{"formula": "ordered Sn0.5Si0.5C", "sg": "P-3m1", "xc": "LDA", "remark": "doubtful: it includes the strain energy of another functional's geometry", "ΔHf [eV atom⁻¹]": 0.85}
{"formula": "ordered In0.5Ga0.5CuO2", "sg": "P-3m1", "xc": "PBEsol", "ΔHf [eV atom⁻¹]": -1.25}